clean β-Si3N4(10-10) slab, surface N atom (bonded to N and 2 Si; 0.1 Å below the adsorbate-free surface's top heavy atom; one of 2 alike) beside intact adsorbed O3, coverage 0.76 per nm² / r2SCAN ΔSCF on r2SCAN+rVV10 geometries (remark: its lab check passed, but had no case like this; a bond of the surface opens; less sure, as electrons probably drifted into a level that the hole pulls down) / core-level N 1s binding energy (from the vacuum level of the adsorbate-free surface, calibrated to one measured line): 404.07 eV / core-level N 1s binding-energy shift (relative to the substrate's own line): 0.55 eV / final-state (screening) part of the N 1s shift (relative to the substrate's own line): -0.23 eV